Relaxed structures from a DFT study of interstitial O near the interface of amorphous Al2O3 on amorphous InGa3Zn2O8

They can include metastable forms and reference structures, such as a clean host or a free molecule. Learned potentials proposed many of the starting structures, and made any amorphous part.

A periodic cell (Al52Ga30In10O159Zn20), relaxed in r2SCAN:
271
Lattice="11 0 0 0 11 0 0 0 25.3497" pbc="T T T"
Ga 8.339 3.911 0.228
O 7.849 9.362 0.211
O 0.255 9.889 0.28
In 2.488 3.893 0.444
Zn 7.561 0.312 0.727
Zn 3.56 0.664 0.684
O 5.572 7.193 0.695
Ga 9.562 9.072 0.931
Ga 5.517 5.236 0.962
Ga 3.423 7.345 0.997
O 3.66 5.466 1.144
O 8.927 5.471 1.141
O 5.764 3.184 1.207
O 1.498 7.717 1.184
In 10.971 6.177 1.257
O 8.959 2.821 1.597
O 2.963 2.277 1.682
Zn 10.908 2.839 1.717
O 3.271 10.077 1.716
O 0.327 0.957 1.769
Zn 1.414 9.706 1.906
O 8.964 10.535 2.133
O 6.265 0.337 2.189
O 0.77 4.443 2.331
O 9.861 7.786 2.333
Ga 6.035 2.084 2.614
O 5.989 5.522 2.794
Zn 8.283 6.409 2.756
O 3.914 7.81 2.782
O 7.238 8.001 3.099
Ga 10.262 0.345 3.19
Zn 8.698 3.673 3.27
Ga 5.603 7.296 3.36
Ga 3.826 9.838 3.444
Ga 2.822 1.999 3.469
In 7.277 10.013 3.506
O 0.382 9.821 3.618
O 7.286 2.448 3.926
O 4.649 2.525 3.866
Zn 4.783 4.554 3.901
O 0.954 6.701 3.863
Ga 10.718 8.059 3.968
O 2.85 0.324 4.12
Ga 1.268 4.798 4.084
O 10.022 1.883 4.259
O 8.732 5.248 4.281
Zn 2.796 7.12 4.34
O 5.396 9.744 4.393
O 1.75 2.931 4.591
O 3.114 5.191 4.658
O 8.736 10.691 4.89
O 2.929 8.904 5.051
Ga 8.329 1.528 5.195
O 5.127 7.228 5.182
Zn 1.601 10.364 5.174
Ga 5.522 2.427 5.557
O 5.946 4.242 5.607
O 10.071 8.002 5.651
O 0.548 4.698 5.845
Zn 10.764 2.873 5.869
Ga 4.583 8.87 5.996
O 6.674 1.086 6.058
In 7.863 5.002 6.197
Zn 4.843 5.813 6.387
O 8.785 2.874 6.475
In 2.462 3.844 6.54
Zn 10.817 6.354 6.622
O 4.079 2.43 6.726
In 9.228 9.624 6.708
O 0.595 10.297 6.753
O 4.54 10.457 7.016
O 7.183 9.191 7.17
Ga 6.323 10.796 7.413
O 1.008 2.427 7.47
O 9.246 5.744 7.476
O 1.407 7.065 7.532
O 6.368 6.015 7.609
O 3.675 5.084 7.72
O 4.251 8.085 7.832
Ga 0.927 8.756 7.847
Zn 1.501 0.53 7.998
O 9.001 0.304 8.092
Ga 4.497 1.955 8.442
In 8.129 2.264 8.457
O 10.169 8.823 8.48
O 6.207 1.257 8.629
Zn 2.991 6.697 8.7
In 6.266 7.845 8.707
Ga 3.91 9.809 8.763
Ga 5.551 4.859 8.949
O 3.268 0.754 8.993
O 2.045 9.623 8.986
O 7.218 4.04 9.125
Ga 0.435 2.797 9.226
Zn 8.865 5.198 9.261
O 9.716 3.297 9.527
O 5.684 9.798 9.491
O 4.582 3.346 9.643
Ga 9.694 0.024 9.823
O 0.358 0.956 9.82
O 1.657 4.073 9.782
O 4.915 6.329 9.915
O 7.845 7.273 9.938
Ga 9.553 7.934 9.94
O 10.189 6.288 10.395
Zn 6.404 0.353 10.475
O 8.264 1.099 10.506
Zn 2.275 0.168 10.658
O 2.34 6.974 10.738
Ga 3.145 3.444 10.764
O 9.771 9.522 10.983
In 0.866 5.462 11.221
O 3.438 9.647 11.208
O 2.484 1.948 11.519
In 9.079 2.722 11.628
Zn 7.738 6.359 11.7
Ga 4.276 6.49 11.674
O 5.407 1.006 11.992
O 0.01 3.552 12.038
O 3.488 4.768 12.014
Ga 2.256 8.445 11.971
O 8.166 4.543 12.148
O 5.975 6.955 12.349
Ga 0.885 1.756 12.484
O 1.266 10.829 12.503
Zn 4.461 10.406 12.663
O 10.102 1.194 12.769
Ga 9.871 9.14 12.815
O 8.421 7.934 12.946
O 0.605 8.259 12.937
O 3.487 7.56 13.089
O 0.755 5.594 13.321
Ga 6.099 1.953 13.358
O 2.358 10.505 13.435
Ga 6.661 8.182 13.542
O 7.927 2.197 13.644
O 5.913 3.75 13.648
Zn 4.04 4.197 13.728
O 6.142 9.974 13.746
Al 7.786 4.115 13.825
Al 0.157 4.04 13.876
O 1.266 2.639 14.013
Al 0.735 7.043 14.257
O 9.697 10.056 14.406
Ga 9.377 0.998 14.525
O 9.51 4.049 14.577
O 7.468 5.619 14.789
Al 3.744 7.503 14.91
O 5.422 1.378 15.06
O 4.175 5.706 15.055
O 5.779 7.595 15.132
O 3.474 9.283 15.234
Al 2.081 10.377 15.213
O 2.073 6.831 15.336
O 10.322 7.267 15.257
Al 6.335 10.855 15.298
O 3.253 3.426 15.464
Al 5.856 5.774 15.645
Al 8.782 6.468 15.706
O 7.961 0.37 15.821
Al 1.447 2.467 15.771
O 0.808 4.268 15.791
Al 2.503 5.117 15.849
O 10.489 1.893 15.882
Al 9.96 8.982 15.869
O 2.283 0.923 15.984
O 0.687 9.608 16.023
Al 4.753 2.708 16.136
O 8.297 8.205 16.082
Al 9.803 3.555 16.365
O 5.816 4.111 16.483
O 5.773 9.785 16.559
Al 6.646 8.201 16.756
O 8.113 2.857 16.944
O 9.014 5.173 16.925
Al 4.129 9.315 16.911
O 4.098 7.59 17.078
O 6.723 6.355 17.194
Al 7.987 1.179 17.424
Al 7.34 4.407 17.371
O 4.345 1.928 17.63
O 2.602 5.25 17.6
O 2.884 10.199 17.639
O 1.585 2.551 17.727
Al 1.142 9.598 17.783
Al 2.715 1.023 17.898
O 10.259 9.104 18.131
O 10.377 3.467 18.181
Al 2.885 6.917 18.156
O 1.455 7.936 18.239
O 6.581 0.602 18.327
O 9.403 0.796 18.424
Al 1.24 4.305 18.367
Al 10.959 1.79 18.501
O 6.927 8.521 18.487
O 0.933 0.211 18.561
O 0.184 5.718 18.591
Al 9.526 5.045 18.96
Al 7.311 6.811 18.951
Al 10.807 7.425 18.967
O 7.574 4.758 19.093
O 9.056 6.848 19.097
Al 5.185 1.543 19.189
Al 9.52 10.255 19.333
Al 6.433 10.034 19.421
O 3.435 0.938 19.649
O 4.736 9.342 19.556
O 3.503 6.762 19.78
O 6.017 2.881 20.128
O 1.94 4.224 20.08
O 6.006 6.417 20.09
O 0.521 1.903 20.219
O 8.034 10.132 20.224
Al 1.046 0.157 20.461
Al 6.194 4.673 20.533
O 5.731 0.43 20.609
Al 4.941 7.82 20.587
O 2.156 9.743 20.577
O 9.853 4.684 20.681
O 0.248 7.484 20.686
Al 3.842 10.47 20.657
Al 2.996 5.471 20.844
O 10.503 10.328 20.765
Al 1.352 3.007 21.255
O 4.426 4.572 21.391
Al 6.623 1.775 21.483
Al 1.784 8.151 21.532
O 6.304 8.649 21.475
Al 0.104 5.815 21.554
O 1.862 6.242 21.945
O 3.656 8.208 21.858
Al 7.675 9.584 21.876
O 8.304 2.336 21.962
O 7.241 4.865 22.029
Al 8.923 4.192 22.142
O 1.062 0.42 22.258
O 2.74 2.435 22.256
O 0.472 3.967 22.408
O 3.964 10.92 22.476
Al 10.684 10.185 22.586
Al 4.184 3.37 22.672
O 9.153 9.053 22.708
O 7.153 0.114 22.822
O 5.673 2.431 22.844
O 9.83 6.023 22.775
Al 2.534 0.81 23.046
O 0.879 8.839 23.033
Al 6.623 5.76 23.439
O 5.054 6.391 23.381
Al 8.505 1.375 23.467
Al 4.259 7.907 23.465
Al 5.426 10.812 23.52
Al 9.298 7.471 23.55
O 9.998 0.473 23.873
O 9.29 3.735 23.937
O 7.62 7.116 24.019
Al 0.058 3.95 24.086
O 5.454 9.135 24.094
O 4.076 3.478 24.431
O 2.94 8.022 24.625
O 2.12 0.539 24.699
Al 5.728 2.582 24.779
O 6.668 4.585 24.828
Al 1.108 8.391 24.782
O 5.131 0.854 24.905
O 7.547 1.9 24.871
O 0.94 5.155 25.004
O 10.319 7.698 24.987
O 0.532 2.583 25.099
Al 6.628 8.2 25.056
Al 0.415 0.742 25.247

A periodic cell (Al52Ga30In10O159Zn20), relaxed in r2SCAN:
271
Lattice="11 0 0 0 11 0 0 0 25.3497" pbc="T T T"
Ga 8.352 3.905 0.234
O 7.856 9.377 0.229
O 0.272 9.904 0.284
In 2.5 3.901 0.439
Zn 7.555 0.328 0.716
Zn 3.594 0.676 0.681
O 5.601 7.197 0.747
Ga 9.575 9.087 0.931
Ga 5.529 5.233 0.96
Ga 3.421 7.34 1.004
O 5.78 3.188 1.21
O 3.672 5.468 1.16
O 8.939 5.46 1.167
O 1.5 7.725 1.199
In 10.972 6.187 1.255
O 8.963 2.818 1.615
O 2.981 2.288 1.677
Zn 10.909 2.862 1.699
O 3.286 10.097 1.722
O 0.35 0.983 1.764
Zn 1.433 9.708 1.899
O 8.976 10.551 2.14
O 6.266 0.344 2.185
O 0.778 4.454 2.325
O 9.857 7.794 2.331
Ga 6.034 2.09 2.619
O 6.001 5.501 2.797
Zn 8.294 6.401 2.777
O 3.914 7.816 2.781
O 7.249 7.994 3.11
Ga 10.282 0.37 3.164
Zn 8.681 3.677 3.277
Ga 5.61 7.282 3.315
Ga 3.843 9.85 3.444
Ga 2.819 2.003 3.457
In 7.282 10.008 3.478
O 0.376 9.828 3.602
O 7.274 2.446 3.945
O 4.643 2.533 3.865
Zn 4.77 4.568 3.902
O 0.943 6.707 3.868
Ga 10.71 8.067 3.959
O 2.861 0.334 4.126
Ga 1.261 4.801 4.078
O 10.012 1.858 4.278
O 8.717 5.235 4.312
Zn 2.788 7.125 4.327
O 5.409 9.759 4.396
O 1.752 2.936 4.582
O 3.103 5.199 4.673
O 8.67 10.677 4.926
O 2.939 8.905 5.037
O 5.143 7.211 5.149
Zn 1.6 10.346 5.132
Ga 8.317 1.519 5.209
Ga 5.496 2.444 5.559
O 5.906 4.254 5.617
O 10.04 7.995 5.635
O 0.526 4.691 5.827
Zn 10.714 2.897 5.864
Ga 4.605 8.839 5.968
O 6.658 1.133 6.105
In 7.816 4.978 6.221
Zn 4.804 5.848 6.4
O 8.765 2.854 6.502
In 2.452 3.848 6.525
Zn 10.763 6.329 6.589
O 4.06 2.422 6.738
In 9.149 9.575 6.697
O 0.573 10.282 6.704
O 4.533 10.434 6.99
O 7.112 9.165 7.205
O 0.974 2.446 7.439
Ga 6.31 10.799 7.37
O 9.206 5.736 7.485
O 1.369 7.038 7.457
O 6.32 6.005 7.636
O 3.655 5.072 7.742
Zn 1.513 0.57 7.787
O 4.22 8.034 7.779
Ga 0.888 8.727 7.777
O 8.905 0.251 8.083
Ga 4.461 1.909 8.453
In 8.059 2.197 8.486
O 10.144 8.82 8.459
O 6.143 1.146 8.695
Zn 2.905 6.683 8.71
Ga 3.869 9.773 8.677
In 6.192 7.813 8.756
O 3.165 0.729 8.898
Ga 5.463 4.82 8.928
O 2.041 9.521 8.925
O 7.147 3.988 9.046
Ga 0.405 2.737 9.208
Zn 8.812 5.101 9.24
O 9.683 3.215 9.527
O 5.503 9.68 9.615
O 0.292 0.873 9.717
O 4.529 3.285 9.664
O 1.639 3.959 9.827
Ga 9.627 10.936 9.794
Ga 9.519 7.892 9.901
O 4.858 6.28 9.952
O 7.792 7.322 9.963
Zn 1.961 0.063 10.4
O 10.074 6.217 10.373
Zn 6.337 0.192 10.547
O 8.239 1.005 10.557
O 2.124 6.929 10.615
Ga 3.11 3.352 10.824
O 9.796 9.461 10.972
In 0.769 5.41 11.202
O 3.045 9.826 11.349
O 2.502 1.759 11.529
In 9.214 2.594 11.66
Zn 7.898 6.262 11.668
Ga 4.458 6.325 11.763
Ga 2.233 8.305 11.877
O 5.392 0.956 12.056
O 0.018 3.575 12.064
O 8.201 4.423 12.104
O 3.559 4.649 12.068
O 6.123 6.793 12.393
Zn 3.726 0.172 12.605
O 10.361 1.052 12.78
Ga 1.125 1.567 12.797
Ga 9.864 9.074 12.814
O 3.537 7.478 12.946
O 8.581 7.73 12.951
O 0.66 8.352 12.969
Ga 6.31 1.862 13.301
O 0.689 5.684 13.312
O 1.994 0.079 13.519
Ga 6.803 8.098 13.515
O 8.137 2.114 13.579
O 6.016 3.636 13.661
O 6.721 9.897 13.697
Al 0.148 4.104 13.836
Zn 4.109 4.07 13.808
Al 7.84 4.109 13.807
O 1.368 2.833 14.052
Al 0.713 7.119 14.276
O 9.726 10.011 14.383
Ga 9.538 0.947 14.547
O 9.528 4.089 14.577
O 7.476 5.613 14.781
Al 3.77 7.526 14.772
O 4.597 1.461 14.956
O 4.18 5.711 14.993
O 6.072 1.274 15.111
O 5.754 7.592 15.066
O 3.4 9.327 15.077
Al 2.034 10.512 15.159
O 2.107 6.897 15.278
O 10.341 7.321 15.337
Al 6.762 10.605 15.26
O 3.177 3.545 15.598
Al 5.851 5.778 15.609
Al 8.784 6.502 15.693
Al 1.462 2.568 15.838
O 10.562 1.957 15.856
O 0.764 4.356 15.896
Al 2.478 5.218 15.868
Al 9.942 9.038 15.938
O 8.251 0.272 15.957
O 0.685 9.692 16.032
O 2.241 0.995 16.087
O 8.239 8.224 16.057
Al 4.643 2.791 16.232
Al 9.852 3.619 16.369
O 5.806 4.12 16.47
O 5.809 9.792 16.465
Al 4.125 9.409 16.706
Al 6.558 8.164 16.754
O 8.14 2.878 16.916
O 9.009 5.212 16.922
O 4.154 7.702 17.054
O 6.69 6.354 17.18
Al 7.346 4.421 17.349
Al 8.043 1.219 17.462
O 2.623 5.373 17.615
O 2.957 10.229 17.625
O 4.351 1.984 17.714
O 1.598 2.623 17.8
Al 1.192 9.656 17.761
Al 2.724 1.052 17.937
O 10.252 9.149 18.106
O 10.365 3.503 18.201
Al 2.953 7.036 18.163
O 1.475 7.997 18.239
O 6.607 0.624 18.317
Al 1.267 4.386 18.358
O 9.434 0.86 18.508
O 6.903 8.535 18.464
O 0.979 0.248 18.587
Al 10.989 1.851 18.559
O 0.184 5.764 18.592
Al 7.317 6.837 18.936
Al 9.53 5.081 18.954
Al 10.82 7.469 18.956
O 7.578 4.787 19.076
O 9.06 6.889 19.088
Al 5.211 1.567 19.231
Al 9.533 10.28 19.349
Al 6.457 10.075 19.375
O 3.46 0.945 19.695
O 4.805 9.37 19.665
O 3.539 6.826 19.794
O 6.039 2.925 20.143
O 1.958 4.278 20.082
O 6.036 6.45 20.103
O 8.038 10.08 20.223
O 0.549 1.925 20.267
Al 1.072 0.175 20.484
Al 6.22 4.71 20.534
O 5.802 0.477 20.627
O 2.176 9.753 20.596
O 9.858 4.722 20.68
O 0.259 7.521 20.679
Al 4.989 7.847 20.65
Al 3.854 10.478 20.691
Al 3.018 5.521 20.836
O 10.519 10.353 20.778
Al 1.386 3.058 21.259
O 4.442 4.618 21.401
Al 6.651 1.829 21.493
Al 0.113 5.852 21.539
Al 1.803 8.168 21.541
O 6.33 8.588 21.635
O 1.871 6.272 21.94
O 3.67 8.219 21.897
Al 7.688 9.579 21.894
O 8.331 2.357 21.98
O 7.261 4.891 22.039
Al 8.949 4.227 22.152
O 1.093 0.417 22.282
O 2.761 2.467 22.266
O 0.483 3.999 22.407
O 3.998 10.944 22.494
Al 10.706 10.193 22.596
Al 4.205 3.41 22.677
O 9.177 9.07 22.724
O 9.849 6.05 22.774
O 7.184 0.111 22.855
O 5.698 2.474 22.854
O 0.894 8.844 23.045
Al 2.564 0.839 23.054
Al 8.521 1.369 23.469
Al 6.643 5.778 23.453
O 5.066 6.397 23.452
Al 4.28 7.921 23.496
Al 5.457 10.81 23.536
Al 9.31 7.488 23.559
O 10.023 0.488 23.884
O 9.311 3.78 23.951
Al 0.076 3.981 24.084
O 7.643 7.121 24.058
O 5.445 9.153 24.165
O 4.094 3.499 24.438
O 2.947 8.023 24.646
O 2.147 0.566 24.708
Al 5.751 2.605 24.776
O 6.684 4.588 24.835
Al 1.119 8.396 24.788
O 5.167 0.874 24.909
O 7.577 1.924 24.874
O 0.961 5.179 25.008
O 10.33 7.71 24.998
O 0.548 2.607 25.094
Al 6.64 8.204 25.083
Al 0.438 0.76 25.239

A periodic cell (Al52Ga30In10O159Zn20, charge +2), relaxed in r2SCAN:
271
Lattice="11 0 0 0 11 0 0 0 25.3497" pbc="T T T"
Ga 8.345 3.889 0.209
O 7.863 9.386 0.22
O 0.269 9.902 0.285
In 2.493 3.899 0.433
Zn 7.577 0.337 0.721
Zn 3.575 0.683 0.685
O 5.569 7.179 0.666
Ga 9.577 9.091 0.935
Ga 5.522 5.221 0.953
Ga 3.414 7.332 1.003
O 5.776 3.2 1.2
O 3.665 5.461 1.17
O 8.931 5.451 1.155
O 1.502 7.727 1.203
In 10.976 6.186 1.257
O 8.984 2.823 1.589
O 2.968 2.292 1.681
Zn 10.932 2.855 1.713
O 3.284 10.107 1.733
O 0.36 0.973 1.769
Zn 1.431 9.719 1.907
O 8.991 10.557 2.135
O 6.279 0.358 2.184
O 0.769 4.463 2.343
O 9.868 7.797 2.339
Ga 6.05 2.103 2.609
Zn 8.296 6.432 2.748
O 6.01 5.525 2.778
O 3.937 7.818 2.77
O 7.239 8.025 3.013
Ga 10.295 0.364 3.18
Zn 8.691 3.728 3.225
Ga 5.625 7.297 3.324
Ga 3.859 9.877 3.448
Ga 2.825 2.013 3.464
In 7.302 10.025 3.473
O 0.396 9.831 3.628
O 4.653 2.55 3.849
O 7.308 2.492 3.905
Zn 4.774 4.577 3.87
O 0.952 6.715 3.876
Ga 10.718 8.073 3.971
O 2.873 0.349 4.148
Ga 1.271 4.822 4.091
O 10.05 1.875 4.272
O 8.74 5.276 4.279
Zn 2.79 7.144 4.287
O 5.432 9.754 4.386
O 1.774 2.971 4.592
O 3.138 5.235 4.697
O 8.711 10.696 4.905
O 2.975 8.902 5.029
Ga 8.344 1.553 5.165
O 5.228 7.229 5.165
Zn 1.631 10.336 5.164
Ga 5.502 2.464 5.541
O 5.921 4.271 5.593
O 10.076 8.011 5.662
Zn 10.744 2.908 5.861
O 0.547 4.722 5.854
O 6.674 1.138 6.019
Ga 4.632 8.846 5.962
In 7.84 4.988 6.174
Zn 4.813 5.849 6.36
O 8.775 2.9 6.465
In 2.466 3.854 6.541
Zn 10.803 6.361 6.632
O 4.076 2.432 6.727
In 9.215 9.612 6.697
O 0.679 10.269 6.783
O 4.579 10.439 6.981
O 7.177 9.194 7.232
Ga 6.361 10.824 7.297
O 0.989 2.472 7.45
O 9.203 5.773 7.468
O 6.338 6.022 7.597
O 1.368 7.065 7.572
O 3.702 5.09 7.723
O 4.259 8.048 7.767
Zn 1.518 0.612 7.867
Ga 0.943 8.768 7.92
O 8.99 0.315 8.015
Ga 4.499 1.905 8.429
In 8.118 2.239 8.448
O 10.169 8.92 8.539
O 6.198 1.174 8.62
Zn 2.969 6.703 8.72
Ga 3.923 9.783 8.671
In 6.231 7.838 8.755
O 3.225 0.703 8.895
Ga 5.474 4.827 8.909
O 7.17 4.029 9.022
O 2.129 9.465 9.112
Ga 0.414 2.757 9.227
Zn 8.832 5.174 9.257
O 9.696 3.269 9.533
O 4.543 3.288 9.635
O 0.36 0.872 9.708
O 5.53 9.69 9.658
Ga 9.701 10.933 9.734
O 1.638 4.028 9.787
O 4.876 6.292 9.912
O 7.838 7.246 9.931
Ga 9.541 7.922 9.953
O 10.181 6.264 10.337
Zn 2.173 0.106 10.516
Zn 6.422 0.273 10.457
O 8.295 1.028 10.469
O 2.293 6.901 10.721
Ga 3.111 3.367 10.771
O 9.777 9.495 11.005
In 0.813 5.409 11.21
O 2.347 1.845 11.419
O 3.149 9.796 11.522
In 9.102 2.631 11.642
Zn 7.747 6.323 11.705
Ga 4.303 6.386 11.695
O 5.47 1.044 11.945
O 3.493 4.668 12.028
Ga 2.217 8.314 11.958
O 10.985 3.537 12.074
O 8.187 4.501 12.114
O 5.984 6.913 12.339
Ga 0.93 1.788 12.589
Zn 4.485 10.506 12.687
O 10.229 1.077 12.766
Ga 9.813 9.129 12.84
O 8.406 7.901 12.942
O 3.477 7.461 13.05
O 0.616 8.361 12.998
Ga 6.146 1.96 13.338
O 0.651 5.67 13.297
O 1.677 0.071 13.437
Ga 6.643 8.172 13.524
O 7.998 2.166 13.593
O 5.95 3.75 13.646
O 3.041 0.45 13.734
O 6.173 9.983 13.719
Zn 4.046 4.138 13.764
Al 7.808 4.132 13.809
Al 0.134 4.106 13.895
O 1.319 2.78 14.038
Al 0.7 7.089 14.287
O 9.662 10.049 14.422
Ga 9.415 0.98 14.536
O 9.5 4.065 14.59
O 7.469 5.639 14.774
Al 3.712 7.47 14.868
O 5.472 1.401 15.05
O 4.168 5.685 15.049
O 5.737 7.599 15.099
O 3.328 9.25 15.13
Al 2.035 10.484 15.141
O 2.058 6.804 15.319
O 10.306 7.303 15.307
Al 6.372 10.87 15.275
O 3.258 3.423 15.515
Al 5.853 5.773 15.625
Al 8.754 6.505 15.721
O 7.985 0.382 15.831
Al 1.445 2.511 15.808
O 0.792 4.305 15.85
O 10.504 1.921 15.863
Al 2.508 5.123 15.873
Al 9.94 9.016 15.924
O 0.678 9.664 16.019
O 2.227 0.948 16.084
Al 4.775 2.704 16.148
O 8.252 8.237 16.072
Al 9.806 3.581 16.376
O 5.824 4.118 16.477
O 5.721 9.809 16.498
Al 6.588 8.219 16.729
Al 4.064 9.344 16.759
O 8.122 2.876 16.944
O 9.007 5.2 16.933
O 4.084 7.632 17.037
O 6.706 6.375 17.176
Al 8.005 1.201 17.423
Al 7.339 4.42 17.367
O 4.351 1.937 17.641
O 2.606 5.291 17.62
O 2.926 10.207 17.664
O 1.581 2.584 17.771
Al 1.164 9.635 17.758
Al 2.72 1.041 17.929
Al 2.896 6.966 18.149
O 10.238 9.126 18.102
O 10.364 3.486 18.196
O 1.448 7.968 18.236
O 6.587 0.625 18.308
O 9.405 0.811 18.448
Al 1.242 4.332 18.368
Al 10.963 1.814 18.534
O 6.895 8.553 18.453
O 0.948 0.224 18.584
O 0.18 5.739 18.62
Al 7.299 6.847 18.922
Al 10.8 7.454 18.943
Al 9.511 5.064 18.961
O 7.567 4.788 19.087
O 9.05 6.88 19.089
Al 5.191 1.577 19.195
Al 9.509 10.257 19.339
Al 6.439 10.087 19.358
O 3.449 0.965 19.671
O 4.794 9.358 19.67
O 3.516 6.8 19.777
O 6.013 2.922 20.127
O 1.944 4.243 20.081
O 6.019 6.453 20.091
O 0.517 1.91 20.25
O 8.01 10.074 20.226
Al 1.046 0.16 20.474
Al 6.208 4.708 20.523
O 5.765 0.471 20.605
Al 4.946 7.821 20.632
O 2.179 9.756 20.6
O 9.836 4.702 20.684
O 0.239 7.503 20.679
Al 3.856 10.51 20.678
Al 3.001 5.492 20.816
O 10.499 10.324 20.769
Al 1.365 3.024 21.259
O 4.428 4.617 21.405
Al 6.625 1.819 21.477
Al 1.792 8.18 21.546
Al 0.088 5.811 21.553
O 6.305 8.581 21.626
O 1.847 6.278 21.898
O 3.653 8.184 21.897
Al 7.675 9.585 21.902
O 8.307 2.348 21.961
O 7.242 4.886 22.029
Al 8.913 4.192 22.14
O 1.069 0.416 22.27
O 2.748 2.447 22.261
O 0.493 4.006 22.401
O 3.983 10.931 22.489
Al 10.686 10.194 22.599
Al 4.188 3.394 22.67
O 9.162 9.066 22.722
O 7.165 0.115 22.84
O 5.678 2.454 22.843
O 9.837 6.045 22.78
O 0.879 8.84 23.041
Al 2.544 0.821 23.051
Al 6.649 5.778 23.446
O 5.068 6.412 23.411
Al 8.51 1.375 23.461
Al 4.273 7.94 23.502
Al 5.442 10.833 23.536
Al 9.31 7.487 23.562
O 10.007 0.486 23.88
O 9.305 3.753 23.927
O 7.636 7.129 24.045
Al 0.07 3.972 24.079
O 5.458 9.161 24.135
O 4.088 3.511 24.429
O 2.941 8.027 24.643
O 2.136 0.551 24.705
Al 5.737 2.607 24.77
O 6.679 4.59 24.817
Al 1.112 8.401 24.793
O 5.146 0.882 24.912
O 7.563 1.929 24.866
O 0.952 5.175 25.004
O 10.327 7.706 25.003
O 0.547 2.602 25.092
Al 6.648 8.219 25.075
Al 0.43 0.757 25.244
